Calculated properties

With rev-vdW-DF2//r2SCAN+rVV10, we obtain for H-terminated 4H-SiC(0001) (one H per top Si) with 12.2 H per nm² replaced by Cl (lateral cell area of 0.98 nm²) (remark: a rebuilt layer, which a real surface needn't reach; on the hexagonally stacked one of this polytype's two terraces; r2SCAN+rVV10 missed its lab check on level shifts) a vacuum level offset between the modified and unmodified surfaces (modified minus unmodified), referenced to the bulk-like region of the slab of 0.63 eV. With HSE06//r2SCAN+rVV10, we obtain for a rearranged variant of OH/a-Al₂O₃ after 3.6 Cl-for-OH substitutions per nm² (lateral cell area of 1.11 nm²) (remark: a rebuilt layer, which a real surface needn't reach; one patch of a glass that a learned potential made) a vacuum level offset between the modified and unmodified surfaces (modified minus unmodified), referenced to the bulk-like region of the slab of 2.57 eV. With RPBE//r2SCAN+rVV10, we obtain for α-quartz SiO2(10-10) with 7.6 vicinal silanols per nm², after adsorbing 1.5 HCl per nm² (lateral cell area of 1.31 nm²) a vacuum level offset between the modified and unmodified surfaces (modified minus unmodified), referenced to the bulk-like region of the slab of 0.07 eV. With HSE06//r2SCAN+rVV10, we obtain for Cl-exchanged Ge(111):H (one H per top Ge atom) with 0.8 H per nm² converted to Cl (lateral cell area of 1.25 nm²) (remark: r2SCAN+rVV10 missed its lab check on level shifts) a vacuum level offset between the modified and unmodified surfaces (modified minus unmodified), referenced to the bulk-like region of the slab of 0.32 eV. Calculations on a rearranged form of hydroxylated hexagonal La2O3(0001), with OH, after adsorbing 6.7 HF per nm² (1.20 nm² cell) with r2SCAN+rVV10 (remark: a rebuilt layer, which a real surface needn't reach) yield a vacuum level offset between the modified and unmodified surfaces (modified minus unmodified), referenced to the bulk-like region of the slab of 1.27 eV. With rev-vdW-DF2//r2SCAN+rVV10, we obtain for structurally rearranged NH₂- and NH-functionalized amorphous Si₃N₄ that has adsorbed 6.9 HF molecules per square nanometer (lateral cell area of 1.16 nm²) (remark: a rebuilt layer, which a real surface needn't reach; one patch of a glass that a learned potential made; the starting surface has a lower form) a vacuum level offset between the modified and unmodified surfaces (modified minus unmodified), referenced to the bulk-like region of the slab of 0.35 eV. Calculations on initially bare α-MoO3(010), after adsorbing 5.4 HBr per nm² (1.29 nm² cell) with HSE06//r2SCAN+rVV10 (remark: a rebuilt layer, which a real surface needn't reach; the slab may be too thin) yield a vacuum level offset between the modified and unmodified surfaces (modified minus unmodified), referenced to the bulk-like region of the slab of -0.55 eV. Calculations on the AlN(0001) slab with F at three per four uppermost Al atoms, after 3.0 N per nm² were each swapped for 3 F (lateral cell area of 1.00 nm²) with RPBE//r2SCAN+rVV10 (remark: a rebuilt layer, which a real surface needn't reach; the polar slab has an unscreened field) yield a vacuum level offset between the modified and unmodified surfaces (modified minus unmodified), referenced to the bulk-like region of the slab of 0.41 eV. With rev-vdW-DF2//r2SCAN+rVV10, we obtain for H-covered buckled-dimer Si₀.₅Ge₀.₅(100)-p(2×2) (8.2 H per nm², starting from the bare surface) (lateral cell area of 1.23 nm²) (remark: a rebuilt layer, which a real surface needn't reach; one random arrangement of the alloy; r2SCAN+rVV10 missed its lab check on level shifts) a vacuum level offset between the modified and unmodified surfaces (modified minus unmodified), referenced to the bulk-like region of the slab of -0.19 eV. With HSE06//r2SCAN+rVV10, we obtain for the clean InP(110) surface after uptake of 4.1 N atoms/nm² (lateral cell area of 1.47 nm²) (remark: a rebuilt layer, which a real surface needn't reach; r2SCAN+rVV10 missed its lab check on level shifts) a vacuum level offset between the modified and unmodified surfaces (modified minus unmodified), referenced to the bulk-like region of the slab of -0.15 eV. Calculations on fluorinated anatase TiO2(101), with 5.2 terminal F and 5.2 bridging F per nm², after adsorbing 6.9 HF per nm² (lateral cell area of 1.16 nm²) with HSE06//r2SCAN+rVV10 (remark: a rebuilt layer, which a real surface needn't reach) yield a vacuum level offset between the modified and unmodified surfaces (modified minus unmodified), referenced to the bulk-like region of the slab of -0.33 eV. Calculations on initially bare rutile SnO2(110), after adsorbing 1.6 HBr per nm² (1.29 nm² cell) with rev-vdW-DF2//r2SCAN+rVV10 (remark: sensitive to the slab's thickness) yield a vacuum level offset between the modified and unmodified surfaces (modified minus unmodified), referenced to the bulk-like region of the slab of -0.10 eV. Calculations on the initially clean TiO₂-terminated tetragonal SrTiO₃(001) slab with 14.9 HF per square nanometre adsorbed (lateral cell area of 1.21 nm²) with rev-vdW-DF2//r2SCAN+rVV10 (remark: a rebuilt layer, which a real surface needn't reach) yield a vacuum level offset between the modified and unmodified surfaces (modified minus unmodified), referenced to the bulk-like region of the slab of 0.21 eV. With rev-vdW-DF2//r2SCAN+rVV10, we obtain for monolayer H-terminated Si(111) (one H per top Si atom) after adsorbing 5.2 HF molecules per nm² (lateral cell area of 1.15 nm²) (remark: a rebuilt layer, which a real surface needn't reach; r2SCAN+rVV10 missed its lab check on level shifts) a vacuum level offset between the modified and unmodified surfaces (modified minus unmodified), referenced to the bulk-like region of the slab of 0.91 eV. Calculations on HF/m-WO₃(001) at a coverage of 2.8 HF per nm², starting from the clean surface (lateral cell area of 1.08 nm²) with r2SCAN+rVV10 yield a vacuum level offset between the modified and unmodified surfaces (modified minus unmodified), referenced to the bulk-like region of the slab of 0.12 eV. Calculations on the clean (110) surface of GaAs following HCl adsorption to a coverage of 8.9 molecules/nm² (lateral cell area of 1.35 nm²) with HSE06//r2SCAN+rVV10 (remark: a rebuilt layer, which a real surface needn't reach; r2SCAN+rVV10 missed its lab check on level shifts) yield a vacuum level offset between the modified and unmodified surfaces (modified minus unmodified), referenced to the bulk-like region of the slab of 0.38 eV. With HSE06//r2SCAN+rVV10, we obtain for GaN(0001), with NH2 on three in four of the top Ga atoms and NH3 on the rest, after adsorbing 7.6 HF per nm² (1.05 nm² cell) (remark: the polar slab has an unscreened field) a vacuum level offset between the modified and unmodified surfaces (modified minus unmodified), referenced to the bulk-like region of the slab of 0.67 eV. With rev-vdW-DF2//r2SCAN+rVV10, we obtain for diamond(111), with one H on each top C atom, after adsorbing 18.3 O per nm² (lateral cell area of 0.88 nm²) (remark: r2SCAN+rVV10 missed its lab check on level shifts) a vacuum level offset between the modified and unmodified surfaces (modified minus unmodified), referenced to the bulk-like region of the slab of 1.87 eV.